Calculated properties

r2SCAN+rVV10 gives PdRbSe (C2/m) an ε1 at 633 nm of 3.2 and an ε2 at 633 nm of 2.1.

r2SCAN predicts that Ag2Sr3 (P4/mbm) has a density of states at the Fermi energy of 0.78 per eV per atom.

r2SCAN+rVV10 predicts that YCeBr5 (P2_1/m) has a net magnetic moment μ of 0.29 Bohr magnetons per atom.

r2SCAN gives Rh5ZnAl4 (P4/mmm) a calculated bandgap energy of 0.00 eV.